PBEsol+DMFT predicts that Rh$_5$Pt$_4$ in I4/mmm (uniaxially strained by -0.75% along [110]) has a largest lasting magnetic moment of any d shell in the paramagnetic regime of 0.200 Bohr magnetons, an instantaneous d-shell moment (maximum over sites) of 1.315 Bohr magnetons and a ratio of the quasiparticle effective mass to the band mass of 1.176.